Computed values

r²SCAN ΔSCF on r²SCAN+rVV10 geometries predicts that an N atom (bonded to 2 C and Zr; one of 2 alike) of intact adsorbed Zr(NMe2)4 on amorphous SiO2 after drying, with 1.4 free OH/nm² and exposed, strained Si centers (adsorption density 0.69 nm⁻²) (remark: not checked against measurements; one small patch, and a learned potential made the glass; the surface is metastable, as it has a lower form) has a N 1s CLS (reference: N coordinated to 2 C and 1 Zr in a free Zr(NMe2)4 molecule) of 1.52 eV, an initial-state contribution to the N 1s core-level shift relative to N bonded to 2 C and Zr in gas-phase Zr(NMe2)4 of 2.14 eV and a final-state component of the N 1s XPS shift relative to N with 2 C and Zr neighbors in gaseous tetrakis(dimethylamido)zirconium of -0.62 eV.